CuTlF4 (R-3m) by DFT (PBEsol) => net magnetization 0.07 μ_B/atom
copper stannate (CuSnO3) (R-3), with the lattice vectors of MnSnO3 by DFT (PBE) => net magnetization 0.00 μ_B/atom